Simulation summary

BLYP predicts that LiScNiSi (F-43m) has a harmonic average of the effective mass of holes over crystal directions of 0.412 m0, an arithmetic mean of the Voigt and Reuss shear moduli of 59.98 GPa, an E_VRH of 150.9 GPa, a stiffness matrix element C11 of 167.0 GPa and a stiffness matrix element C12 of 72.52 GPa.
mBEEF predicts that cubic intermetallic LiScNiPb (F4̄3m) has a harmonic average of the effective mass of holes over crystal directions of 0.308 m0.
DFT (PBEsol) predicts that trigonal In₃Na₃SeS₅ (P31m) has a harmonic average of the effective mass of holes over crystal directions of 0.711 m0, an arithmetic mean of the Voigt and Reuss shear moduli of 25.68 GPa, an E_VRH of 65.46 GPa, a highest Γ-point phonon frequency of the simulation cell of 274.9 cm⁻¹, a NaInSe₂–NaInS₂ mixing energy (P3̄m1 endmembers as reference) of 4.066 meV/atom and a Poisson's ratio (Voigt–Reuss–Hill average) of 0.275.
vdW-DF-C09 predicts that orthorhombic Ca₃SeC₃ (Cmmm) has a harmonic average of the effective mass of holes over crystal directions of 0.790 m0.
DFT (PBEsol) predicts that monoclinic Al₅Sb₃As₂ (Cm) has a harmonic average of the effective mass of holes over crystal directions of 0.199 m0.
vdW-DF2 gives BaSiTeO6 (P-6c2) (remark: doubtful) a harmonic average of the effective mass of holes over crystal directions of 2.248 m0.
DFT (PBEsol) gives monoclinic Sr₆Te₂S₃Se (C2) a harmonic average of the effective mass of holes over crystal directions of 0.443 m0, an arithmetic mean of the Voigt and Reuss shear moduli of 28.06 GPa, an E_VRH of 69.42 GPa, a highest Γ-point phonon frequency of the simulation cell of 224.7 cm⁻¹, a Sr₆S₅Se–Sr₆Te₅Se mixing energy (C2/m endmembers as reference) of 37.20 meV/atom and a Poisson's ratio (Voigt–Reuss–Hill average) of 0.237.
r2SCAN+rVV10 gives Ag3CuCl4 (I-42m) a harmonic average of the effective mass of holes over crystal directions of 1.315 m0.
r2SCAN meta-GGA gives Ag5H4F (R-3m) a harmonic average of the effective mass of holes over crystal directions of 0.257 m0.
r2SCAN meta-GGA predicts that Mg2GeTe4 (I-42m) has a harmonic average of the effective mass of holes over crystal directions of 0.556 m0.
DFT (PBEsol) predicts that cubic gallium vanadium oxide GaVO₄ (F4̄3m) (remark: doubtful) has a harmonic average of the effective mass of holes over crystal directions of 2.926 m0.
rVV10 predicts that monoclinic SbAsTeSe₂ (Cm) (remark: doubtful) has a harmonic average of the effective mass of holes over crystal directions of 0.486 m0.
r2SCAN meta-GGA gives tetragonal indium gallium antimonide InGa₅Sb₆ (P4̄m2) (remark: doubtful: the gap is so narrow that the bands may be inverted) a harmonic average of the effective mass of holes over crystal directions of 0.046 m0.
SCAN predicts that tetragonal cadmium zinc sulfide CdZn₂S₃ (I4̄m2) (+2.25% (001) biaxial strain, out-of-plane dimension fixed) has a harmonic average of the effective mass of holes over crystal directions of 0.402 m0.
MVS gives trigonal magnesium cadmium mercury selenide Mg₃Cd₂HgSe₆ (P3m1) a harmonic average of the effective mass of holes over crystal directions of 0.511 m0.
HSE12 gives SnSi7Ge2 (Cm) a harmonic average of the effective mass of holes over crystal directions of 0.207 m0 and a SnGe₉–SnSi₉ mixing energy (Imm2 endmembers as reference) of 9.935 meV/atom.
r2SCAN meta-GGA gives monoclinic lead magnesium zinc selenide PbMg₂ZnSe₄ (Pm) a harmonic average of the effective mass of holes over crystal directions of 0.720 m0.
r2SCAN meta-GGA gives rhombohedral InCdAsS (R3m) a harmonic average of the effective mass of holes over crystal directions of 0.119 m0.
PBEsol+D3(BJ)-ATM gives hexagonal CdCaAsH (P6₃mc) a harmonic average of the effective mass of holes over crystal directions of 0.420 m0, an arithmetic mean of the Voigt and Reuss shear moduli of 37.00 GPa, an E_VRH of 91.01 GPa, a stiffness matrix element C11 of 111.0 GPa and a stiffness matrix element C12 of 37.86 GPa.
TASK gives orthorhombic lanthanum scandium aluminum nitride LaSc₂AlN₄ (Pmmm) (remark: doubtful: the gap is so narrow that the bands may be inverted) a harmonic average of the effective mass of holes over crystal directions of 0.605 m0.
r2SCAN meta-GGA gives ScGe2SbTe5 (Cm) a harmonic average of the effective mass of holes over crystal directions of 0.251 m0.
r2SCAN meta-GGA gives CuCdGaS3 (Cm) (remark: doubtful) a harmonic average of the effective mass of holes over crystal directions of 0.395 m0.
TASK predicts that tetragonal ZnCuAgSiSe₄ (I4̄) has a harmonic average of the effective mass of holes over crystal directions of 1.078 m0.
WC predicts that cubic K₂SF₆ (Fm3̄m) has a harmonic average of the effective mass of holes over crystal directions of 5.159 m0.